Computed values

HSE06 hybrid DFT predicts that MnSc2TeO8 (No. 65) (ferromagnetic (001) planes stacked antiferromagnetically) has a total magnetic moment per atom of 0.00 μB/atom. GGA-PBEsol gives CoAu4Cu3 (Pmmm) a total magnetic moment per atom of 0.20 μB/atom. HSE12 gives Ca2CoNi3 intermetallic (No. 12) (uniaxially strained by +2.4% along [010]) a total magnetic moment per atom of 0.14 μB/atom. r2SCAN meta-GGA gives CuFePb (P4/nmm) a total magnetic moment per atom of 0.91 μB/atom. HISS gives Fe7Rh3PdNi3 (P4mm) (on the lattice of Fe7Co3PdNi3) (remark: doubtful: the run may have ended in a false, metastable or unconverged electronic or spin state) a total magnetic moment per atom of 1.93 μB/atom. rev-vdW-DF2 predicts that MoTiTe4 (P2/m) (on the lattice of HfTiTe4) has a total magnetic moment per atom of 0.08 μB/atom. LAK gives K3MoS4 (potassium molybdenum sulfide) (No. 217) a total magnetic moment per atom of 0.12 μB/atom. DFT-LDA gives ReVSe2Te2 (No. 187) a total magnetic moment per atom of 0.09 μB/atom. GGA-PBEsol predicts that CoHgC4N4Se4 (No. 82) ((001)-plane biaxial strain: -1.6%) (remark: doubtful: it relaxed to a cell whose proportions differ from the given one's by over 8%) has a total magnetic moment per atom of 0.21 μB/atom. r2SCAN meta-GGA gives Fe3In2B2 (iron indium boride) (No. 65) (ferromagnetic (001) planes stacked antiferromagnetically) a total magnetic moment per atom of 0.00 μB/atom. GGA-PBEsol predicts that 5H-CrBaO3 (using the BaVO3 cell parameters) has a total magnetic moment per atom of 0.40 μB/atom. GGA-PBEsol gives Cr2IrSbO8 (No. 65) a total magnetic moment per atom of 0.33 μB/atom. HSE06 hybrid DFT predicts that BaMnBi2O8 (barium manganese bismuth oxide) (No. 12) has a total magnetic moment per atom of 0.25 μB/atom. r2SCAN+rVV10 predicts that Ta2Mo2S3Te5 (No. 156) has a total magnetic moment per atom of 0.12 μB/atom. HSE06 hybrid DFT gives Cr3GaHfSe8 (chromium gallium hafnium selenide) (No. 160) (magnetic moments in a 120° arrangement) a total magnetic moment per atom of 0.00 μB/atom. optB88-vdW predicts that MnZn3Pt12 intermetallic (No. 229) has a total magnetic moment per atom of 0.24 μB/atom. DFT-LDA gives CoCu5 intermetallic (No. 12) a total magnetic moment per atom of 0.19 μB/atom. HSEsol gives PtCo2Pd intermetallic (No. 156) a total magnetic moment per atom of 1.15 μB/atom. r2SCAN meta-GGA gives VS3 (vanadium sulfide) (No. 63) (using the NbS3 cell parameters) a total magnetic moment per atom of 0.25 μB/atom. r2SCAN meta-GGA gives HfMnAu6 intermetallic (No. 12) (uniaxially strained by +3.6% along [010]) a total magnetic moment per atom of 0.56 μB/atom. PBE0 gives H4CrO2Cl2 (No. 12) (up-up-down spin configuration) a total magnetic moment per atom of 0.15 μB/atom. HSE06 hybrid DFT predicts that Fe14AlSi (iron aluminum silicide) (No. 65) has a total magnetic moment per atom of 2.48 μB/atom. HSE06 hybrid DFT gives HfMo2TiO8 (P2/m) a total magnetic moment per atom of 0.33 μB/atom. GGA-PBEsol predicts that NbMn3Te4 (niobium manganese telluride) (No. 215) has a total magnetic moment per atom of 1.48 μB/atom. r2SCAN+rVV10 gives ZnMn2TiO6 (zinc manganese titanium oxide) (No. 146) ((0001)-plane biaxial strain: -0.75%) a total magnetic moment per atom of 0.20 μB/atom. HSE06 hybrid DFT predicts that Ce2Ir3PdSi4 (cerium iridium palladium silicide) (No. 115) has a total magnetic moment per atom of 0.19 μB/atom. DFT-LDA predicts that AgNi intermetallic (No. 123) has a total magnetic moment per atom of 0.15 μB/atom. GGA-PBEsol gives rhombohedral divanadium trioxide (strained +2.25% in shear between [0001] and [11-20]) a total magnetic moment per atom of 0.44 μB/atom. rSCAN predicts that Ta2MnPt9 intermetallic (No. 123) has a total magnetic moment per atom of 0.41 μB/atom. GGA-PBEsol gives RuFeHfSr3O9 (No. 156) a total magnetic moment per atom of 0.27 μB/atom. N12 predicts that MnFePt2Ni4 (P-4m2) has a total magnetic moment per atom of 1.08 μB/atom. r2SCAN meta-GGA gives MnGaSn intermetallic (No. 139) (ferromagnetic (100) planes stacked antiferromagnetically) a total magnetic moment per atom of 0.00 μB/atom.